First-principles data

Task: estimate the r2SCAN+U result for a (001)-oriented Ti₄CO₅ surface (#12) (outermost layer O, subsurface Ti).
Answer: workfunction 3.12 eV

Task: estimate the r2SCAN result for a (0001)-oriented Cr₅Si₃B surface (#193) (outermost layer Cr (out of Cr₂B), subsurface Cr₃Si₃).
Answer: workfunction 3.82 eV

Task: estimate the r2SCAN result for a (0001)-oriented kagome Fe₃Sn₂ surface (outermost layer Sn, subsurface 3 Fe).
Answer: workfunction 4.48 eV

Task: estimate the r2SCAN result for a (001)-oriented YPd₂Si₂ surface (#139) (outermost layer half a layer of Y, subsurface Si).
Answer: workfunction 2.89 eV

Q: What does r2SCAN give for a (011)-oriented Y₃Pt₂Ga₉ surface (#71) (outermost layer Ga, subsurface Ga and Y)?
A: The workfunction is 4.34 eV.

Q: What does r2SCAN+rVV10 give for a (100)-oriented Ba₃Zn₂P₄ surface (#12) (outermost layer P, subsurface Zn)?
A: The workfunction is 4.20 eV.

Task: estimate the r2SCAN result for a (110)-oriented Th₂Tl surface (#140) (outermost layer half a layer of Th, subsurface 2 Tl).
Answer: workfunction 3.73 eV

Q: What does r2SCAN give for a (111)-oriented CsCl-type ruthenium monosilicide surface (outermost layer Si, subsurface Ru)?
A: The workfunction is 5.06 eV.

Q: What does r2SCAN give for a (100)-oriented ordered Ta₀.₅Nb₀.₅Mn surface (#123) (outermost layer half a layer of Mn, subsurface TaNb)?
A: The workfunction is 3.88 eV.

Task: estimate the r2SCAN result for a (100)-oriented ScHf₆N₈ surface (#225) (outermost layer Hf₄N₄, subsurface ScHf₂N₄).
Answer: workfunction 2.14 eV

Task: estimate the r2SCAN result for a (100)-oriented Pt₂B surface (#58) (outermost layer half a layer of B, subsurface 2 Pt).
Answer: workfunction 5.53 eV

Task: estimate the r2SCAN result for the (103) surface of NiPt2 (I4/mmm) (ending in NiPt2 over NiPt2).
Answer: workfunction 5.23 eV

Q: What does r2SCAN give for a (100)-oriented Sc₃SnB surface (#221) (outermost layer Sc₂B, subsurface ScSn)?
A: The workfunction is 3.81 eV.

Task: estimate the r2SCAN result for the (001) surface of IrVO5 (C2/c) (ending in half a plane of Ir over O).
Answer: workfunction 6.80 eV

Task: estimate the r2SCAN result for a (201̄)-oriented Ba₂Ir₃O₁₀ surface (#12) (outermost layer O, subsurface Ir).
Answer: workfunction 6.11 eV

Q: What does r2SCAN give for a (001)-oriented Y₃Co₂Ge₃ surface (#63) (outermost layer YGe, subsurface Y)?
A: The workfunction is 3.07 eV.